Computed values

B3LYP-D4/C-PCM gives the first intermediate in the aqueous cleavage of the Si-Ge bond of SiH(SiH3)2-GeH3 (a cluster model of SiGe) by F⁻ (3 further explicit waters, etchant at 1 mol/L, associative path; at this point: adduct) an internuclear distance of the scissile Si–Ge bond to the leaving group of 2.536 angstrom, a d(Si–F) of the new bond of 1.952 angstrom and an angle between the newly formed bond and the leaving-group bond of 176 deg.
B3LYP-D4/C-PCM gives the second intermediate (Int2) for OH⁻ attack on SiHF₂-GeH₃ (a cluster representing SiGe) leading to Si–Ge bond rupture in water (3 further explicit waters, etchant at 1 mol/L, associative path; at this point: with the bond broken and a new group on the center) an internuclear distance of the scissile Si–Ge bond to the leaving group of 4.950 angstrom, a d(Si–O) of the new bond of 1.593 angstrom and an angle between the newly formed bond and the leaving-group bond of 56 deg.